DFT results

K3CrH6 (Fm-3m), (110) surface, 11.9 Å film by r2SCAN+rVV10 => calculated energy gap 2.59 eV
Ru₃Ga₂Al, (010)-oriented film, t_film ≈ 13 Å, surface ∥ parent {110}_cubic, outermost Ga → In by HSE06 => calculated energy gap 0.00 eV